orthorhombic Au2In (Amm2), biaxially strained by -3% in the (001) plane; optB88-vdW; calculated band gap 0.00 eV
Ba2SrSn3O9 (P-3m1); SevenNet-l3i5 (machine-learned potential); lowest optical phonon at the zone centre (negative if imaginary) -90.98 cm⁻¹
hexagonal potassium iodide (P6_3/mmc), pressurized to 1 GPa; MACE-MPA-0 (machine-learned potential); lowest optical phonon at the zone centre (negative if imaginary) 52.13 cm⁻¹
BiSbSTe2, freestanding sheet; PBE (remark: doubtful); ionization potential 5.27 eV
orthorhombic WCoCuAl (Pmm2); PBEsol; density of states within about 0.2 eV of the Fermi level 0.552 states/eV per atom; mean Fermi velocity 3.659 10⁵ m/s
tetragonal gallium antimonide (P4/mmm); SCAN; density of states within about 0.2 eV of the Fermi level 0.503 states/eV per atom; mean Fermi velocity 10.15 10⁵ m/s
tetragonal vanadium dioxide (I4/mmm), +1% axial strain in the [001] direction; PBEsol; magnetic moment 0.32 μB/atom
Au2CuIn (P4/mmm), +3% biaxial strain in the (001) plane; PET-MAD-S 1.6 (machine-learned potential); volume 17.1 Å³/atom